Simulation summary

| formula | symmetry | functional | remark | energy of mixing from Rb2NaP and Cs2NaP in the P63/mmc structure [meV/atom] |
|---|---|---|---|---|
| ordered Cs₁.₅Rb₀.₅NaP | P3m1 | LDA (VWN) | doubtful: it includes the strain energy of another functional's geometry | 3.265 |